Computed values

monoclinic LiScZrCoCu₂Al₃ (Pm, #6); r²SCAN+rVV10 (remark: doubtful: the cell and its end members may not have kept one structure); excess enthalpy over a mechanical mixture of Amm2 Sc₂ZrCoCu₂Al₃ and Amm2 Li₂ZrCoCu₂Al₃ 27.93 meV per atom